First-principles data

When AlH(CH3) adsorbed at Al/Ni-terminated NiAl(110) with 3.0 nm⁻² of pre-adsorbed Me-amd (1.64 nm² cell, Me-amd: N,N'-dimethylacetamidinate) is calculated with rev-vdW-DF2 (remark: this method missed its lab check on clean surfaces), the formation energy with respect to solid Al and gas-phase CH4 is -0.41 eV.